DFT-r2SCAN predicts that an In atom (bonded to 6 O at 2.02 to 2.49 Å) in amorphous In-Ga-Zn-O (In:Ga:Zn = 10:1:1) (undefected host, quenched structure no. 1) (remark: such values missed their lab check, which had only other elements; a learned potential made the glass) has a ¹¹⁵In NQCC (C_Q) of -349 MHz and a quadrupole asymmetry parameter η of 0.20. rev-vdW-DF2 gives Hf(MeCp)2Me(OMe) adsorbed on bare Ru(0001) (coverage 0.63 per nm², reacted: split into HfC13H17O (on Ru) and CH3 (on Ru), 1 Hf-C bond opened) (remark: the same calculation in r2SCAN+rVV10 missed its lab check; other products may be lower) a reactive chemisorption energy, gas-phase reference (negative = exothermic) of -2.33 eV.